trigonal FrW3Cl9 [P-3] | r2SCAN+U+rVV10 | shortest W–Cl bond length: 2.41 angstrom | shortest Fr–Cl bond length: 3.55 angstrom
rhombohedral Li4BeN2 [R-3m] | r2SCAN | shortest Be–N bond length: 1.53 angstrom | shortest Li–N bond length: 2.02 angstrom
tetragonal Co2NiPtN [P4/mmm] | r2SCAN | shortest Co–N bond length: 1.89 angstrom | shortest Ni–N bond length: 1.92 angstrom | shortest Ni–Pt bond length: 2.67 angstrom
KBa2IO6 [R-3] | r2SCAN | shortest I–O bond length: 1.89 angstrom | shortest K–O bond length: 2.53 angstrom | shortest Ba–O bond length: 2.73 angstrom
triclinic Cu2Mn3Cr(PO4)6 [P1] | r2SCAN+U | shortest P–O bond length: 1.49 angstrom | shortest Mn–O bond length: 1.83 angstrom | shortest Cr–O bond length: 1.91 angstrom | shortest Cu–O bond length: 1.96 angstrom
Ta4ZnGa [P4/mcc] | r2SCAN | Ga–Ga nearest-neighbor distance: 2.53 angstrom | Zn–Zn nearest-neighbor distance: 2.53 angstrom | shortest Ta–Zn bond length: 2.67 angstrom
Mg2Pt2In [P4/mbm] | r2SCAN | shortest Mg–Pt bond length: 2.67 angstrom | shortest Pt–In bond length: 2.90 angstrom
monoclinic KNaLaCl5 [C2/c] | r2SCAN+rVV10 | shortest Na–Cl bond length: 2.61 angstrom | shortest La–Cl bond length: 2.76 angstrom | shortest K–Cl bond length: 3.04 angstrom
tetragonal Rb3MgBr5 [I4/mcm] | r2SCAN+rVV10 | shortest Mg–Br bond length: 2.47 angstrom | shortest Rb–Br bond length: 3.35 angstrom
La5ZnSi3 [P-62m] | r2SCAN | Zn–Zn nearest-neighbor distance: 2.68 angstrom | shortest La–Si bond length: 3.08 angstrom | shortest La–Zn bond length: 3.08 angstrom | La–La nearest-neighbor distance: 3.14 angstrom
orthorhombic La4Pd3Al [Pmm2] | r2SCAN | shortest Pd–Al bond length: 2.79 angstrom | Pd–Pd nearest-neighbor distance: 2.99 angstrom | shortest La–Pd bond length: 3.08 angstrom
triclinic ZnVP2O7 [P-1] | r2SCAN+U | shortest P–O bond length: 1.49 angstrom | shortest Zn–O bond length: 2.00 angstrom | shortest V–O bond length: 2.03 angstrom